[r²SCAN] a-InGaZnO4 (cooling rate 3 K/ps), Zn atom (bonded to 5 O; 3.17 Å from the defect) at interstitial H (charge +1; as a hydroxyl; nearest metals Ga at 2.3 Å, Ga at 2.4 Å, In at 2.6 Å, Ga at 3.0 Å and Ga at 3.0 Å) (remark: not checked against measurements; a learned potential made the glass; without the cell's charged background, about 0.2 eV higher per unit of positive charge; with the core hole its sign may differ): initial-state Zn 1s core-level binding energy shift relative to the Zn average in the defect-free film = 0.45 eV, initial-state chemical shift of the Zn 1s XPS binding energy from the same atom's defect-free value = 0.06 eV